Computed values

* BaVAsO6 [P-31c]: PET-MAD-S 1.6+D3(BJ) (machine-learned potential) Hill-averaged shear modulus GH 44.80 GPa, E_Hill 118.5 GPa, maximum phonon frequency at Γ (simulation cell) 736.1 cm-1, E − E(P312 ordering) -0.308 meV/atom, Hill-averaged Poisson ratio 0.323, polycrystalline longitudinal elastic wave velocity vl 5.934 km s⁻¹
* Co1 Ir1 Ru1 [P3m1]: PBEsol+SOC magnetic moment per atom 0.50 Bohr magnetons per atom
* Al2 Ir2 Mn1 Pd1 Ti2 [P-4m2]: r2SCAN+rVV10 (remark: doubtful: it includes the strain energy of another functional's geometry) formation energy per atom -0.89 eV atom⁻¹
* As1 Ga2 In3 N4 [I-4m2]: MGGAC N(E) within ~0.2 eV of EF 0.097 states/eV per atom